r²SCAN predicts that Ca<sub>2</sub>Cd<sub>3</sub>Cu<sub>2</sub> in C2/m, monoclinic has a mass density of 5.939 g/cm³, an average nearest-neighbor distance ⟨d<sub>NN</sub>⟩ of 2.777 Å, an a-axis length of 10.28 Å, a unit-cell parameter b of 4.364 Å, a lattice parameter c of 7.448 Å and an angle β between the conventional lattice vectors a and c of 114.3 °.